First-principles data

Crystal  Space group  Case  Method  Remark  Result
3C-carborundum  -  Cu at the Si position (CuSi), under the most favourable growth conditions for the dopant, Δμ_Cu = 0 eV and Δμ_Si = -0.59 eV relative to the elemental phases  r2SCAN with HSE06 band edges  an unsure finite-size correction; not checked against measurements  formation energy with Fermi level at valence band top (charge -3) 11.32 eV
alpha-aluminum(III) oxide  -  Au interstitial defect (Au_i), at the chemical-potential limit giving the lowest formation energy, Δμ(Au) = 0 eV (elemental reference)  r2SCAN with HSE06 band edges  a lower state may be missing; not checked against measurements  formation energy with Fermi level at valence band top (charge 0) 13.06 eV; formation energy with Fermi level at valence band top (charge -1) 18.52 eV
baddeleyite-type hafnium(IV) oxide  -  Gd at the Hf position (GdHf), under the most favourable growth conditions for the dopant, Δμ_Gd = -7.92 eV and Δμ_Hf = -9.21 eV relative to the elemental phases  r2SCAN with HSE06 band edges  the guest's 4f shell is frozen; not checked against measurements  formation energy with Fermi level at valence band top (charge +1) 1.64 eV; formation energy with Fermi level at valence band top (charge -1) 2.87 eV; formation energy with Fermi level in mid gap 0.02 eV
Ta3N5  Cmcm  C on Ta's site, on the 8f site with 6 N neighbours at a mean 2.09 Å, with chemical potentials relative to the elements of 0 eV for C and -1.68 eV for Ta  r2SCAN with HSE06 band edges  not checked against measurements  formation energy with Fermi level at valence band top (charge +3) 2.59 eV; formation energy with Fermi level at valence band top (charge +2) 4.33 eV; formation energy with Fermi level at valence band top (charge +1) 5.07 eV; formation energy with Fermi level at valence band top (charge -1) 6.04 eV; formation energy with Fermi level in mid gap 4.90 eV
ceria (CeO2)  Fm-3m  interstitial F, with chemical potentials relative to the elements of 0 eV for F  r2SCAN with HSE06 band edges  a lower state may be missing; the guest may have taken a host atom's site; not checked against measurements  formation energy with Fermi level at valence band top (charge +3) -4.24 eV; formation energy with Fermi level at valence band top (charge +1) -2.38 eV
3R-MoS2  R3m  Y on Mo's site, in the growth that favours it most, with chemical potentials relative to the elements of -5.95 eV for Y and -2.81 eV for Mo  r2SCAN+rVV10 with HSE06 band edges  an unsure finite-size correction; not checked against measurements  formation energy with Fermi level at valence band top (charge -3) 6.35 eV
GeSi3  P-4m2, No. 115  F at the Ge position (FGe), atomically ordered alloy, growth limit most favourable to defect formation, fluorine and germanium chemical potentials of -4.24 and 0 eV, respectively, measured from the elements  r2SCAN with HSE06 band edges  not checked against measurements  formation energy with Fermi level at valence band top (charge +1) 3.63 eV; formation energy with Fermi level at valence band top (charge 0) 3.93 eV; formation energy with Fermi level at valence band top (charge -1) 4.76 eV; formation energy with Fermi level in mid gap 3.93 eV
zinc-blende GaAs  F-43m  Mn on Ga's site, in the growth that favours it most, with chemical potentials relative to the elements of -0.51 eV for Mn and -0.39 eV for Ga  r2SCAN with HSE06 band edges  not checked against measurements  formation energy with Fermi level at valence band top (charge 0) 1.04 eV; formation energy with Fermi level at valence band top (charge -1) 1.28 eV; formation energy with Fermi level in mid gap 0.61 eV
2H-molybdenum(IV) telluride  -  Ge at the Te position (GeTe), using elemental reference phases for the atomic chemical potentials  HSE06 hybrid DFT  a lower state may be missing; not checked against measurements  formation energy with Fermi level at valence band top (charge -1) 2.49 eV
hexagonal La2O3  P-3m1  Ni on La's site, with the pure elements as reservoirs  HSE06 hybrid DFT  a hybrid suits this metal reservoir poorly; not checked against measurements  formation energy with Fermi level at valence band top (charge -2) 12.48 eV; formation energy with Fermi level at valence band top (charge -3) 17.01 eV
Al7BN8  Cm, No. 8  Si at the Al position (SiAl), ordered alloy, 4b site with 4 N nearest neighbors at an average distance of 1.88 Å, under the growth conditions most favorable for the defect, Δμ_Si = 0 eV and Δμ_Al = -1.02 eV relative to the elemental phases  r2SCAN with HSE06 band edges  a lower state may be missing; the host itself is unstable; the chemical potentials are unsure; not checked against measurements  formation energy with Fermi level at valence band top (charge +1) -3.51 eV; formation energy with Fermi level in mid gap -0.97 eV
cassiterite (tin(IV) oxide)  -  P at the Sn position (PSn), under the most favourable growth conditions for the dopant, Δμ_P = -1.86 eV and Δμ_Sn = -0.3 eV relative to the elemental phases  r2SCAN with HSE06 band edges  not checked against measurements  formation energy with Fermi level at valence band top (charge +1) 0.40 eV; formation energy with Fermi level in mid gap 1.83 eV
zinc-blende aluminium arsenide  -  Rh at the Al position (RhAl), under the most favourable growth conditions for the dopant, Δμ_Rh = -1.3 eV and Δμ_Al = -1.03 eV relative to the elemental phases  r2SCAN with HSE06 band edges  not checked against measurements  formation energy with Fermi level at valence band top (charge +2) 1.91 eV; formation energy with Fermi level at valence band top (charge 0) 2.70 eV; formation energy with Fermi level at valence band top (charge -1) 4.09 eV; formation energy with Fermi level at valence band top (charge -2) 6.19 eV; formation energy with Fermi level at valence band top (charge -3) 8.99 eV; formation energy with Fermi level in mid gap 2.70 eV
B-ditantalum pentoxide  C2/c, No. 15  Sr at the Ta position (SrTa), under the most favourable growth conditions for the dopant, Δμ_Sr = -7.14 eV and Δμ_Ta = -8.07 eV relative to the elemental phases  r2SCAN with HSE06 band edges  not converged with the cell's size; not checked against measurements  formation energy with Fermi level at valence band top (charge +3) 4.13 eV; formation energy with Fermi level at valence band top (charge +2) 5.09 eV; formation energy with Fermi level at valence band top (charge +1) 5.46 eV; formation energy with Fermi level at valence band top (charge 0) 7.06 eV; formation energy with Fermi level at valence band top (charge -1) 8.02 eV; formation energy with Fermi level at valence band top (charge -2) 10.17 eV
calcium difluoride (CaF2)  Fm-3m, No. 225  O interstitial defect (O_i), at the chemical-potential limit giving the lowest formation energy, Δμ(O) = -1.1 eV (elemental reference)  r2SCAN with HSE06 band edges  a lower state may be missing; not checked against measurements  formation energy with Fermi level at valence band top (charge +2) 2.38 eV; formation energy with Fermi level at valence band top (charge +1) 2.84 eV; formation energy with Fermi level at valence band top (charge 0) 4.37 eV
alpha-Ga2O3  R-3c  interstitial Fe, in the growth that favours it most, with chemical potentials relative to the elements of 0 eV for Fe  r2SCAN with HSE06 band edges  a lower state may be missing; an unsure finite-size correction; not checked against measurements  formation energy with Fermi level at valence band top (charge +4) -7.21 eV; formation energy with Fermi level at valence band top (charge +3) -6.00 eV; formation energy with Fermi level in mid gap 0.96 eV